First-principles data

ordered HfTa0.5Nb0.5C2 (P4/mmm)
functional: DFT-LDA
remark: doubtful: it includes the strain energy of another functional's geometry
ΔE_f: -0.8 eV/atom